First-principles data

r²SCAN gives YbAl2 [Fd-3m] a volume of 20.0 Å³/atom. PBE predicts that hexagonal potassium hexafluoroarsenate [P63mc, hexagonal] has an E_form of -2.39 eV per atom. r²SCAN predicts that orthorhombic CsYF4 [Fmmm, orthorhombic] has a mass per unit volume of 4.49 g/cm³, a formation energy ΔEcp relative to the most competing phases of 38 meV per atom and a cohesive energy Ec of 5.34 eV per atom. r²SCAN gives rock-salt SnAs [Fm-3m] a volume of 23.8 Å³/atom.